DFT results

* GaB2N2As (Cm): DFT (LDA) mean atomic volume 9.8 Å³ per atom
* aluminum nitride, uniaxial strain ∥ [0001]: -1%: PBE+D2 lowest ω_opt(Γ) (< 0 if imaginary) 228.3 cm^-1